HSE06 predicts that the hydrogen–vacancy complex (Hᵢ–V_B) in hexagonal boron nitride (at the measured lattice, charge 0, spin 1, about C2v symmetry, nucleus: B with 3 N at 1.44 to 1.45 Å, 3.7 Å from the atom with the most spin, mean of 2 alike) (remark: in a test radical the isotropic part was over 25% off the all-electron value) has an isotropic hyperfine parameter a for ¹¹B of 4.66 MHz and a ¹¹B anisotropic hyperfine constant b (A∥ = a + 2b) of 0.78 MHz.